Calculated properties

Within r2SCAN+rVV10, a top Si atom (originally bonded to 4 O) carrying 3 Me2amd (the surface has 3 H on its O atoms; Me2amd = N,N'-dimethylacetamidinate) on amorphous SiO2 with 1.4 free OH per nm² (1.45 nm² cell) (remark: another bridge of the slab opens too; one patch of a glass that a learned potential made; the site is in a strained three-membered ring; the surface is metastable, as it has a lower form) is found to have a Bader atomic charge of Si of 3.27 e, a sum of the Bader charges of the ligands of -2.32 e, a Δz of the Si atom (positive outward) of 1.73 Å, a shortest bond distance from the Si atom to the surface of 1.72 Å and a remaining back-bond count of the Si atom to the surface of 2.